B4C (space group Cm), interstitial Mo by HSE06 → distance between Mo and its nearest neighbor B in the +2 charge state 1.93 Å, distance between Mo and its nearest neighbor B in the +1 charge state 1.95 Å, distance between Mo and its nearest neighbor B in the 0 charge state 1.95 Å, distance between Mo and its nearest neighbor B in the -1 charge state 1.97 Å, distance between Mo and its nearest neighbor B in the -2 charge state 1.96 Å